{"compound": "FeSnF4", "space_group": "#2", "system": "(101) face, F-terminated, with Fe beneath and, on the other side, SnF-terminated, with F beneath", "method": "r2SCAN+U", "avg. surface energy γ_s [J m-2]": 0.35, "mean surface stress (f_xx + f_yy)/2 (tension positive) [N/m]": 0.1}
{"compound": "ZrSiO4", "space_group": "I41/amd", "system": "Y on Zr's site next to a vacancy of O", "method": "DFT-HSE06", "defect magnetic moment μ in the q = +1 state [μ_B]": 0, "defect magnetic moment μ in the q = -1 state [μ_B]": 0}
{"compound": "RbZn2(HPO4)(PO4)", "space_group": "#2", "system": "Li dopant on a Zn site, Wyckoff position 2i (0.31, 0.39, 0.89)", "method": "DFT-HSE06", "remark": "further charges may be stable", "acceptor ionization energy (−/0) [eV]": 0.98, "E_CBM - E(−/0) [eV]": 4.98}
{"compound": "IrF5", "space_group": "C2/c", "method": "r2SCAN+rVV10", "nearest-neighbour bond length d(Ir–F) [angstrom]": 1.85}
{"compound": "monoclinic aluminum orthoniobate", "space_group": "#12", "system": "H interstitial", "method": "r2SCAN with HSE06 band edges", "E(0/+) - E_VBM [eV]": 3.91, "donor ionization energy (0/+) [eV]": 1.20}
{"compound": "zinc-blende ZnS", "space_group": "#216", "system": "Ge_i migration, doubly positive", "method": "DFT-HSE06", "remark": "The lowest form's or the saddle's largest moves, in the smaller cell and then in HSE06, add up to over 0.8 Å, so HSE06's value is less sure", "E_mig for 3D diffusion [eV]": 0.48}
{"compound": "karrooite (magnesium dititanate)", "system": "N dopant on an O site, 8f site, fractional coordinates 0, 0.31, 0.06", "method": "r2SCAN with HSE06 band edges", "E_ZPL (electron capture, initial charge 0) [eV]": 2.67, "reorganization energy for electron capture by the q = 0 defect [eV]": 1.18, "mean phonon energy ħω for electron capture at q = 0 [meV]": 65, "lower bound on the Huang–Rhys factor S for electron capture in charge state 0": 18.1, "classical ΔE_b for nonradiative electron capture at charge 0 [eV]": 0.47, "PL peak position for radiative electron capture by the 0 charge state [eV]": 1.49}
{"compound": "C18H36La2O18S6", "space_group": "P-1", "system": "(01-1) surface, ending in H (out of CH2) over H (out of H2S), half a plane of H, HS (out of H2S), O, CH (out of CH2) and CO, from the bulk band edges", "method": "DFT-HSE06", "electron affinity (EA) [eV]": 0.86}
{"compound": "weberite-type La3TaO7", "system": "(011) face, O-terminated, with 2 O beneath, from the bulk band edges", "method": "DFT-r2SCAN", "VBM depth below vacuum [eV]": 5.95}
{"compound": "PtCuSn2", "space_group": "#164", "system": "(0001) face, Cu-terminated, with Sn beneath", "method": "DFT-r2SCAN", "workfunction [eV]": 4.35}
{"compound": "PbSnTe2", "space_group": "#123", "system": "Sn vacancy (V_Sn) diffusion, ion charge: 2, path: the easiest", "method": "HSE06 on a learned potential's paths", "activation energy for migration [eV]": 1.35}
{"compound": "ordered BeTe0.5Se0.5", "space_group": "#115", "system": "(100) face, BeSe-terminated, with BeTe beneath, from the bulk band edges", "method": "DFT-r2SCAN", "electron affinity (EA) [eV]": 3.17}
{"compound": "NaMnF4", "space_group": "#14", "system": "(010) face, F-terminated, with F and NaMn beneath", "method": "r2SCAN+U", "magnetic moment within the atomic spheres of the uppermost Mn atoms [μ_B]": 3.20}
{"compound": "Mg2CdZnO4", "space_group": "#121", "method": "r2SCAN with HSE06 band edges", "Fermi-level limit for hole doping measured upward from the top of the valence band [eV]": 0.22, "n-type Fermi-level limit below the conduction band edge [eV]": -1.44}
{"compound": "KZn4P3", "space_group": "#166", "system": "Sm dopant on a Zn site, 6c position, (x, y, z) = (0, 0, 0.2), growth chemical potentials minimizing the defect's E_form", "method": "r2SCAN with HSE06 band edges", "formation energy at the VBM for charge state +1 [eV]": 1.03}
{"compound": "monoclinic hafnium(IV) oxide", "system": "defect pair of an In dopant on a Hf site and a Si dopant on a Hf site", "method": "DFT-r2SCAN", "remark": "some electrons of In_Hf–Si_Hf(-2) may be the host's own", "E(2−/−) - E_VBM [eV]": 4.09}
{"compound": "beta-calcium tetraborate", "system": "(100) face, CaO-terminated, with B beneath, from the bulk band edges", "method": "DFT-r2SCAN", "electron affinity (EA) [eV]": -1.46}
{"compound": "columbite-type zinc metavanadate", "system": "H interstitial", "method": "r2SCAN with HSE06 band edges", "E(0/+) - E_VBM [eV]": 2.63, "donor ionization energy (0/+) [eV]": 0.87}
{"compound": "Sr2ZnO3", "space_group": "#62", "system": "Sr self-interstitial", "method": "DFT-HSE06", "remark": "further charges may be stable", "E(+/2+) - E_VBM [eV]": 4.19, "E_CBM - E(+/2+) [eV]": 0.11, "E(0/+) - E_VBM [eV]": 4.27, "donor ionization energy (0/+) [eV]": 0.03}
{"compound": "orthorhombic holmium ferrite", "system": "(001) face, terminated by 2 O, with O beneath", "method": "r2SCAN+U", "outward displacement of the outermost O atoms relative to the slab centre [angstrom]": -0.20}
{"compound": "TiPdSi", "space_group": "#62", "system": "neutral Si monovacancy, Si-rich growth conditions", "method": "DFT-r2SCAN", "formation energy of the unrelaxed defect [eV]": 3.51, "change in total magnetic moment [μ_B]": 0.0}
{"compound": "NiIr3O6", "space_group": "#10", "system": "(100) face, O-terminated, with 2 Ir beneath", "method": "DFT-r2SCAN", "workfunction [eV]": 4.21}
{"compound": "MgCdGe2P4", "space_group": "#82", "system": "(001) face, terminated by a half layer of P, with MgGe beneath, from the bulk band edges", "method": "DFT-HSE06", "electron affinity (EA) [eV]": 3.68}
{"compound": "hexagonal boron nitride", "system": "Li interstitial", "method": "r2SCAN+rVV10 with HSE06 band edges", "remark": "further charges may be stable; The perfect crystal gains by a distortion that a defect or a carrier set off in another calculation, so it is probably unstable at 0 K, and these numbers are for the undistorted form", "unpaired-electron count n_unp at a net charge of +1": 0.00, "unpaired-electron count n_unp at a net charge of 0": 1}
{"compound": "PbTi2O6", "space_group": "#12", "system": "neutral Pb monovacancy, Pb-rich growth conditions", "method": "DFT-r2SCAN", "E_f [eV]": 6.46}
{"compound": "Lu6FeSb2", "space_group": "#189", "system": "(10-10) face, Lu-terminated, with Sb beneath", "method": "DFT-r2SCAN", "surface energy per unit area [J m-2]": 0.98}
{"compound": "Sb2S2.25Se0.75", "space_group": "#62", "system": "random solid solution", "method": "DFT-HSE06", "computed band gap E_g [eV]": 1.71}
{"compound": "barium ditelluride", "space_group": "#140", "system": "(112) face, Te-terminated, with Ba2Te2 beneath", "method": "r2SCAN+rVV10", "mean of the two principal surface stresses (tension positive) [N/m]": 0.4}
{"compound": "ordered Sn0.25Ge0.75O2", "space_group": "#71", "system": "neutral Sn monovacancy, Sn-rich growth conditions", "method": "DFT-r2SCAN", "E_f [eV]": 11.38}
{"compound": "CdIn4P4Se", "space_group": "R3m", "system": "V on In's site, site 3a at 0 0 0.8", "method": "r2SCAN+rVV10 with HSE06 band edges", "unpaired-electron count n_unp at a net charge of +1": 1, "unpaired-electron count n_unp at a net charge of 0": 2}
{"compound": "BiFexAl1−xO3 (x = 0.25)", "space_group": "#161", "system": "random solid solution", "method": "DFT-HSE06", "computed band gap E_g [eV]": 3.56}
{"compound": "SrAg4Sb2", "space_group": "R-3m", "system": "dilute Mn solute", "method": "DFT-r2SCAN", "remark": "it replaces Ag; with a chemical potential of 0.0 eV for the replaced atom", "solution energy relative to the elemental solute [eV]": 0.12}